Simulation summary

diffusion of the interstitial N along the (103)[010] symmetric tilt grain boundary in C11b WSi2
functional: DFT-r2SCAN
remark: not checked against measurements
defect formation energy at the boundary minus that of the same defect in bulk WSi2: -1.43 eV